DFT results

compound  space group  theory  result
Ca2PaN3  C2/c  DFT (r2SCAN)  average volume per atom 15.2 Å3/atom
Li2SeBr6  #136  HSEsol  calculated min. direct gap 2.54 eV; calculated electronic band gap E_g with SOC included 2.25 eV; crystallographic density D_x 4.13 g/cm3; ΔE vs. competing phases 72 meV per atom